First-principles data

At the GGA-PBEsol level, a (100) slab of Hg₄MgSeTe₄ [Imm2] (6.8 Å film) shows a γ_surf of 0.23 J/m².
According to HSE, a neutral missing Br atom (v(Br)) (site 1 of 2) in Sr₂NaKBr₆ [R3] (30-atom cell) has an average outward movement of the atoms coordinating the defect site of -0.040 Å and a maximum host-atom displacement of 0.201 Å.